DFT results

single H atom inserted into amorphous Ta$_{75}$Si$_{25}$, in one simulation cell, at the highest saddle point of the most favorable long-range diffusion path, 1.84, 1.87 and 1.87 Å from neighboring Ta atoms by DFT (r2SCAN) (remark: a learned potential made the glass) → Bader charge on H -0.65 e, approximate volume change per added H atom 2.7 Å^3, largest displacement of any host atom (here Ta) 0.13 Å
Fe (space group Im-3m), cleavage through a sheet of interstitial H in the (110) plane, 4.55 H per nm² or 1 per 4 primitive cells of the plane, neutral cell, cut between atomic planes 1.97 Å apart, with H in the crystal before cleaving by DFT (PBEsol) → Bader charge on H -0.35 e, shortest H-Fe interatomic distance 1.636 Å, atomic magnetic moment of hydrogen 0.02 μ_B, elongation along the sheet normal 0.11 Å
an O vacancy holding one H in amorphous Ga-Sn oxide (Ga:Sn = 1:1), charge 0, with H bonded to Ga at 1.64 Å, Ga at 1.81 Å, and 2.51 Å from the nearest O by DFT (r2SCAN) (remark: a learned potential made the glass) → Bader charge of H -0.47 e